Computed values

compound  space group  system  experiment  theory  remark  result
Zr2AsN  P4/mmm  (110)-oriented surface, film thickness 5.0 Å  -  DFT-r2SCAN  -  surface energy 0.02 J/m2
InGa2BAs4  Cm  -  -  DFT-r2SCAN  -  theoretical band gap 0.19 eV
Y4RuCu3  P4/mmm  (110)-oriented surface, film thickness 12.0 Å  -  BEEF-vdW  doubtful: it includes the strain energy of another functional's geometry  surface energy 1.23 J/m2
Sc2Sb2Se3S3  Pm  -  -  DFT (LDA)  doubtful: it includes the strain energy of another functional's geometry  energy of mixing from ScSbSe3 and ScSbS3 in the P21/m structure 9.191 meV/atom
CaHf2Ni9  C2/m  substitutional Fe on the Ni site (FeNi) (site 2 of 3), 1 out of 27  -  HSE12  doubtful: the run may have ended in a false, metastable or unconverged electronic or spin state  density of states within about 0.4 eV of the Fermi level 0.319 states/eV per atom; spin polarisation near the Fermi level 4.02 %; net spin moment of the cell 15.97 μB; largest spin moment on one atom 3.276 μB
WPd8  I4/mmm  (100)-oriented surface, film thickness 8.2 Å  -  DFT-PBEsol  -  surface energy 2.10 J/m2
Sr2CoOsO6  I4/m  (100) surface, 8.2 Å film  -  r²SCAN+rVV10  doubtful: it includes the strain energy of another functional's geometry  surface energy 1.40 J/m2
TiWSi  Pnma  (001)-oriented surface, film thickness 8.0 Å  -  DFT (LDA)  -  density of states within about 0.2 eV of the Fermi level 0.635 states/eV per atom
Cd5STe3Se  Pm  -  -  DFT-r2SCAN  -  density 5.503 g/cm³; mean distance to the nearest neighbour 2.695 Å; lattice constant a 7.753 Å; lattice constant b 4.490 Å; lattice constant c 18.48 Å; β of the conventional cell 97.91 °
SrCaO4  C2/m  (010)-oriented surface, film thickness 4.7 Å  -  r²SCAN+D4  -  theoretical smallest direct gap 3.083 eV
MgZrPd2  Cmcm  -  -  DFT-r2SCAN  -  density of states within about 0.4 eV of the Fermi level 0.601 states/eV per atom
Fe7InC2  Fm-3m  -  -  BEEF-vdW  -  formation energy 0.14 eV/atom
Ga4AlPSb4  R3m  (11-20)-oriented surface, film thickness 4.2 Å  -  DFT-r2SCAN  -  surface energy 0.45 J/m2
1T-HfSe2  -  -  band gap = 1.13 eV (CdI2 type, indirect, optical absorption)  DFT (LDA)  -  theoretical widest gap near the Fermi level 0.369 eV; theoretical gap between filled and empty levels 0.369 eV
In3SbS6  P21/m  (010) surface, 3.8 Å film  -  DFT (LDA)  -  ionization energy 5.97 eV
trigonal BaSi2  P-3m1  substitutional Ca on the Ba site (CaBa), doped with 16.7% calcium  -  MS-B86bl  -  density of states within about 0.4 eV of the Fermi level 0.234 states/eV per atom
L10 NiFe  P4/mmm  Ge substituting for Ni, 25% Ge  -  TM  -  density of states within about 0.4 eV of the Fermi level 0.737 states/eV per atom; spin polarisation near the Fermi level -44.26 %; net spin moment of the cell 11.92 μB; largest spin moment on one atom 2.571 μB
Na3Ba2CaSb2Bi  Amm2  -  -  DFT-HSE06  -  hole mass (harmonic mean over directions) 0.304 m_e; energy of mixing from Na3Ba3Sb2Bi and Na3Ca3Sb2Bi in the P-62m structure 3.137 meV/atom
Ba4Fe3PbO12  Im-3m  substitutional La on the Ba site (LaBa), 1 out of 8  -  DFT-r2SCAN  doubtful  spin polarisation near the Fermi level 74.94 %
PbSn2Se2Te  P21  -  -  DFT-HSE06  -  theoretical widest gap near the Fermi level 1.078 eV; theoretical gap between filled and empty levels 1.078 eV
HfAu5  C2/m  (100)-oriented surface, film thickness 13.2 Å  -  DFT-PBEsol  -  density of states within about 0.2 eV of the Fermi level 0.479 states/eV per atom
Ba2HgPSb  P2_1/m  (010)-oriented surface, film thickness 11.7 Å  -  DFT-HSE06  -  mean distance to the nearest neighbour 2.753 Å; distance between the film's outermost nuclei 9.650 Å; shortest distance between two atoms 2.344 Å
GeGa4Se7  Pc  neutral Ga vacancy (site 1 of 4), 48-atom cell  -  DFT-HSE06  -  theoretical widest gap near the Fermi level 1.532 eV; theoretical gap between filled and empty levels 0.428 eV; net spin moment of the cell 1 μB; largest spin moment on one atom 0.382 μB
Ta4CrMn  Amm2  -  -  PET-OMat-S (machine-learned potential)  -  shear modulus (Hill average) 61.47 GPa; Young's modulus (Hill average) 167.9 GPa; highest zone-centre vibration of the computed cell 235.3 cm⁻¹; energy of mixing from Cr5Mn and Ta5Mn in the Cmmm structure -17.87 meV/atom; Poisson's ratio (Hill average) 0.365; longitudinal speed of sound in a polycrystal 4.475 km/s
SnPt3S8  -  neutral S vacancy defect (VS) (site 2 of 4) in a sheet, 36-atom supercell  -  DFT-r2SCAN  -  ionization energy 6.16 eV
SrCaMo2O8  I-4m2  neutral Sr interstitial, 36-atom cell  -  PBEsol+DMFT  -  largest lasting moment of a d shell in the paramagnet 0.841 μB; largest instantaneous moment of a d shell 1.653 μB
stannite Cu2CdSnS4  I-42m  -  -  PBE0  -  theoretical gap between filled and empty levels 1.703 eV
Co2ZrSi2  I4/mmm  -  -  DFT-PBEsol  -  density of states within about 0.4 eV of the Fermi level 0.567 states/eV per atom
SrCa5Mg4  P4/mmm  substitutional Na on the Ca site (NaCa) (site 2 of 3), 1 out of 20  -  DFT-HSE06  -  density of states within about 0.4 eV of the Fermi level 0.766 states/eV per atom
Hf2CuIn  I4/mmm  -  -  DFT-PBEsol  -  formation energy -0.19 eV/atom
Ca2MgAsSb  Cmc2_1  (100)-oriented surface, film thickness 8.8 Å  -  r²SCAN+D3(BJ)  -  surface energy 1.06 J/m2
Sc2ZrAl6  P6/mmm  (10-10)-oriented surface, film thickness 13.3 Å  -  r²SCAN+rVV10  -  surface energy 1.51 J/m2